{"formula": "In₂BaSe₂S₂", "sg": "No. 66", "xc": "r2SCAN+rVV10 and r2SCAN", "mean energy of the longitudinal polar phonons [meV]": 27}
{"formula": "epsilon-thulium sesquisulfide", "case": "holes", "xc": "r2SCAN + spin-orbit coupling", "maximum S²σ/τ at room temperature [×10¹⁰ W/(m K² s)]": 8.7, "maximum S²σ/τ at 600 K [×10¹⁰ W/(m K² s)]": 27, "maximum S²σ/τ at 900 K [×10¹⁰ W/(m K² s)]": 38}
{"formula": "Ge₃AsP₂", "sg": "No. 12", "case": "300 K", "xc": "r2SCAN+rVV10", "frequency below which phonons contribute 50% of κL [cm^-1]": 54, "frequency below which phonons contribute 90% of κL [cm^-1]": 127}
{"formula": "In₂Sr₃P₄", "sg": "No. 58", "xc": "r2SCAN+rVV10 and r2SCAN", "band center of the strongest IR absorption [cm^-1]": 244, "IIR of the strongest band [km/mol]": 1000, "total IR intensity [km/mol]": 4349, "largest ωLO among the polar modes [cm^-1]": 332}
{"formula": "NbTaCu₆Se₈", "sg": "No. 216", "xc": "r2SCAN meta-GGA", "static dielectric constant ε0": 7}
{"formula": "Zr2FePtBi2", "sg": "I-42d", "xc": "r2SCAN meta-GGA", "maximum thickness-shear electromechanical coupling coefficient k² [%]": 7.9, "maximum effective transverse piezoelectric coefficient e31,f [C/m²]": 1.72, "energy harvesting figure of merit in the optimum orientation [GPa]": 9.8}
{"formula": "MgSb2Se4", "sg": "C2/m", "case": "electrons", "xc": "HSE06 + spin-orbit coupling", "absolute Seebeck coefficient S(T = 900 K) at doping level N = 1e+18 cm⁻³ [μV K⁻¹]": -525, "absolute Seebeck coefficient S(T = 900 K) at doping level N = 1e+19 cm⁻³ [μV K⁻¹]": -332, "absolute Seebeck coefficient S(T = 900 K) at doping level N = 1e+20 cm⁻³ [μV K⁻¹]": -169}
{"formula": "WMnCoO₆", "sg": "No. 163", "case": "300 K", "xc": "r2SCAN+U", "κ_lat [W/m·K]": 7.4, "isotopically pure κph [W/m·K]": 7.4, "phonon thermal conductivity for a grain size of 100 nm [W/m·K]": 4.3, "lattice thermal diffusivity αL [mm²/s]": 2.6, "heat capacity at constant volume (Cv) [MJ/(m³ K)]": 2.87, "anharmonic phonon line width in % of frequency (heat-capacity-weighted average)": 1.7}